t-LaNbO4, Al_Nb, sublattice concentration 1/8
functional: r2SCAN
total magnetization of the cell: 2 μB
largest on-site spin moment: 0.374 μB

rhombohedral KNbO3, Sc_Nb, sublattice concentration 1/7
functional: AM05
remark: doubtful
total magnetization of the cell: 1.958 μB

Ag2HfCl6, Zn_Ag in a sheet, sublattice concentration 1/8
functional: PBEsol
remark: doubtful
total magnetization of the cell: 0.500 μB
largest on-site spin moment: 0.072 μB

NiTeO2 [R-3m], N substituting for O, 1 in 16
functional: r2SCAN
remark: doubtful
total magnetization of the cell: 1.997 μB

SrBi2O4 [C2/m, no. 12], Rh_Bi (site 2 of 2), sublattice concentration 1/8
functional: r2SCAN+D3(BJ)-ATM
total magnetization of the cell: 2 μB
largest on-site spin moment: 1.071 μB

perovskite CdSnO3, Sn-site vanadium, sublattice concentration 1/8
functional: r2SCAN+D3(BJ)
total magnetization of the cell: 1 μB
largest on-site spin moment: 0.871 μB

Fe3Se4 [R-3, no. 148], P_Se (4-fold site), sublattice concentration 1/16
functional: HSE06
total magnetization of the cell: 29.01 μB
largest on-site spin moment: 2.834 μB

InGa3S4 [R3m], Sn substituting for Ga (site 1 of 3), 1 in 12
functional: r2SCAN+D3(BJ)
remark: doubtful: the moment doesn't fit the electron count, so bands are partly filled on this k-mesh
total magnetization of the cell: 0.704 μB
largest on-site spin moment: 0.100 μB

2H-ZnS, Ti_Zn, sublattice concentration 1/18
functional: MGGAC
total magnetization of the cell: 2.018 μB
largest on-site spin moment: 1.595 μB

InMnGaF6 [P312, no. 149], neutral F_i, supercell size: 27 atoms
functional: PBEsol
total magnetization of the cell: 14 μB
largest on-site spin moment: 4.081 μB

Cu2InO4 [I41/a], neutral He interstitial, 28-atom cell
functional: HSE06
total magnetization of the cell: 3.999 μB
largest on-site spin moment: 0.658 μB

RbScIn2Cl6 [R3, no. 146], neutral Sc_In (site 2 of 2), supercell size: 40 atoms
functional: optB88-vdW
total magnetization of the cell: 1.997 μB
largest on-site spin moment: 0.552 μB

LiBaP [P-6m2, no. 187], La_Ba, sublattice concentration 1/8
functional: r2SCAN
remark: doubtful: the moment doesn't fit the electron count, so bands are partly filled on this k-mesh
total magnetization of the cell: 0.872 μB
largest on-site spin moment: 0.159 μB

wurtzite MgTe, Rh_Mg, sublattice concentration 1/18
functional: LDA
total magnetization of the cell: 3 μB
largest on-site spin moment: 1.518 μB

IrCoPt [I4mm, no. 107], Ni_Ir, sublattice concentration 1/18
functional: r2SCAN
remark: doubtful
total magnetization of the cell: 0.521 μB

KScTi2O6 [C2/c, no. 15], Ca_Sc, sublattice concentration 1/4
functional: PBEsol
total magnetization of the cell: 1 μB
largest on-site spin moment: 0.364 μB

SiC, P_Si in a sheet, 6.25% P doping
functional: LDA
total magnetization of the cell: 1 μB
largest on-site spin moment: 0.199 μB

chalcopyrite CuBSe2 [I-42d], I substituting for Se, 1 in 16
functional: PBEsol
total magnetization of the cell: 1 μB
largest on-site spin moment: 0.193 μB

HP2-SiS2 [P21/c], Li substituting for Si (site 2 of 3), 1 in 12
functional: PBEsol
total magnetization of the cell: 1 μB
largest on-site spin moment: 0.277 μB

AlGaN2 [P3m1], Zn substituting for Ga, 1 in 9
functional: r2SCAN
remark: doubtful: the moment doesn't fit the electron count, so bands are partly filled on this k-mesh
total magnetization of the cell: 0.851 μB
largest on-site spin moment: 0.123 μB

RuIr3 [I4/mmm, no. 139], Co_Ru, sublattice concentration 1/8
functional: HSE06
remark: doubtful
total magnetization of the cell: 2.993 μB

W3MoSe3Te5 [Cm], Bi substituting for Se (site 3 of 3), 1 in 6
functional: r2SCAN
remark: doubtful: the moment doesn't fit the electron count, so bands are partly filled on this k-mesh
total magnetization of the cell: 0.735 μB
largest on-site spin moment: 0.202 μB

Cs5Br3I2 [C2/m, no. 12], neutral V_Br (5-fold site), supercell size: 30 atoms
functional: r2SCAN
total magnetization of the cell: 1 μB
largest on-site spin moment: 0.030 μB

In7GaSe6S2 [P3m1, no. 156], Pb_In (site 2 of 7), sublattice concentration 1/21
functional: DD-r2SCANH
total magnetization of the cell: 1 μB
largest on-site spin moment: 0.164 μB